Task: estimate the HSE06 result for carbon on the antimony site (CSb) in ordered GaSb$_{0.75}$As$_{0.25}$ (I$\bar{4}$2m, No. 121) (crystallographic site 4d, (x, y, z) = (0, 0.5, 0.25)).
Answer: transition level above valence band (0/-1) 0.02 eV and transition level below conduction band (0/-1) 0.85 eV

Task: estimate the r²SCAN with HSE06 band edges result for V on Cu's site in SrCuInS3 (P21/m).
Answer: transition level above valence band (+2/+1) 0.92 eV, transition level below conduction band (+2/+1) 0.75 eV, transition level above valence band (+1/0) 1.26 eV, transition level below conduction band (+1/0) 0.40 eV, transition level above valence band (0/-1) 1.46 eV and transition level below conduction band (0/-1) 0.21 eV